Calculated properties

Crystal  Space group  Case  Method  Result
Pt₂TaSSe₅  P3m1  at 3 GPa  r2SCAN meta-GGA  density of states within about 0.2 eV of the Fermi energy 0.281 states/eV per atom
Ti3MoSi2  Fmm2  -  DFT-LDA  density of states within about 0.2 eV of the Fermi energy 0.734 states/eV per atom
Ir7Al  Fm-3m  -  r2SCAN meta-GGA  density of states within about 0.2 eV of the Fermi energy 0.717 states/eV per atom
intermetallic NbW₄Mo  C2/m  +3% uniaxial strain along [010], other dimensions held  DFT (PBEsol)  density of states within about 0.2 eV of the Fermi energy 0.408 states/eV per atom; strain-induced change in total energy 19.56 meV per atom; stress along the uniaxial loading direction (positive for tension) 12.77 GPa
intermetallic ZnCu₇  Fm3̄m  -  DFT (PBEsol)  density of states within about 0.2 eV of the Fermi energy 0.311 states/eV per atom
titanium hafnium tungsten carbide TiHfWC₃  Imm2  -  AM05  density of states within about 0.2 eV of the Fermi energy 0.297 states/eV per atom
intermetallic PtAu₃  C2/m  -  HISS  density of states within about 0.2 eV of the Fermi energy 0.270 states/eV per atom; ⟨vF⟩ 10.55 10⁵ m/s
Ni₄CaGeP₂  P4/mmm  -  AM05  density of states within about 0.2 eV of the Fermi energy 0.584 states/eV per atom
intermetallic Ti₃Al  I4/mmm  on the lattice of Ti3In  HSE06 hybrid DFT  density of states within about 0.2 eV of the Fermi energy 0.634 states/eV per atom; ⟨vF⟩ 3.384 10⁵ m/s
indium gallium selenide InGaSe₂  R3m  on the lattice of InAlSe2  r2SCAN meta-GGA  density of states within about 0.2 eV of the Fermi energy 0.103 states/eV per atom
intermetallic YRh₂Ga₃  P6/mmm  -  MS2  density of states within about 0.2 eV of the Fermi energy 0.544 states/eV per atom
CsCl-type PdLi  Pm-3m  -  r2SCAN meta-GGA  density of states within about 0.2 eV of the Fermi energy 0.304 states/eV per atom; ⟨vF⟩ 8.080 10⁵ m/s